formula, space group, functional, effective LO phonon energy ħω_LO [meV]
YCuSc4S8, R3m, r²SCAN, 43
Ba2H3Br, P-3m1, r²SCAN, 69
Sn3GeO5, P21, r²SCAN, 36
IrSiTe, P21/c, r²SCAN, 37
Sn3Se2S2, C2/m, r2SCAN+rVV10 and r2SCAN, 25
CuInHfSe2S, Cmcm, r²SCAN, 19
Al2SiS, I-42d, r²SCAN, 49
SrLaAgSe2S, Cmcm, r2SCAN+rVV10 and r2SCAN, 25
Ca2AlSbO6, P21/c, r²SCAN, 76
BaAl2Te2Se2, Cccm, r2SCAN+rVV10 and r2SCAN, 21
PtGeS4, C2/m, r2SCAN+rVV10 and r2SCAN, 31
CaP4, P21/c, r²SCAN, 24